Simulation summary

Calculations on BeZnO2 (space group #156) (+1.5% biaxial strain in the (0001) plane) with PBE0@PBE yield a calculated smallest direct gap of 4.748 eV.